Calculated properties

Crystal	Space group	System	Method	Result	lab value
Cd1 Hg3 Te6 Zn2	Cm	(010) face, 13.4 Å thick film	r²SCAN	ionisation energy 5.4 eV	-
Cd3 Hg2 Se5	I-4m2	(100) face, 4.3 Å thick film	DFT-LDA	ionisation energy 5.8 eV	-
Al1 Ga2 In3 N6	P3m1	iron replacing gallium (site 2 of 2), 1 in every 6 substituted	r²SCAN	unit cell dimension a 3.348 angstrom; lattice constant c 16.44 angstrom; average of the 4 shortest interatomic distances from the doping site 2.012 angstrom; ΔV/V (per-atom volumes) 0.189 %	-
fluorite-type cobalt disilicide	-	(110) face, 5.6 Å thick film	GGA-PBE	E_vac − EF 4.7 eV	CoSi2 (Fm-3m): work function 4.4 eV (approximate mid-value of reported values)